Simulation summary

tetragonal TaTiPN (space group I-4m2) by GGA-PBE (remark: doubtful: it includes the strain energy of another functional's geometry) -> ΔHf -0.80 eV/atom
InGaBAl3P6 (space group Cm) by GGA-PBEsol -> ΔHf -0.33 eV/atom